DFT results

| compound | system | theory | remark | E_seg at the most favorable segregation site, relative to a substitutional site in bulk Mo (negative if bound) [eV] |
|---|---|---|---|---|
| Zn impurity at the bcc Mo Σ7 (321)[-111] symmetric tilt GB | one impurity atom per 0.93 nm² | RPBE | the same calculation in r2SCAN missed its lab check | -0.56 |